{"formula": "Cu in place of Sc at the Σ11 (113)[1-10] symmetric tilt boundary of an L1_2 Al3Sc bicrystal", "case": "substituting for Sc 1.5 Å from the boundary plane, one solute atom per 1.11 nm²", "xc": "DFT (r2SCAN)", "remark": "not checked against measurements", "segregation energy from a substitutional site in bulk Al3Sc (negative if bound) [eV]": -1.12}